According to r²SCAN+rVV10, a shorted capacitor of polar (Pca21) Hf0.5Zr0.5O2 (001) on W(110) and under Mo(110) (8 cation planes thick, ordered alloy, bcc W and bcc Mo strained to fit the film, abrupt single-domain model, polarization counted from cubic fluorite, polarized away from the top interface, at the interface that the polarization points toward) (remark: not checked against measurements) has a density of atomic contacts across the interface between film-side Hf and electrode-side W of 15.1 per nm², a minimum distance between Hf in the film and W in the electrode of 2.85 Å and a mean contact distance d(Hf_film–W_electrode) of 3.31 Å.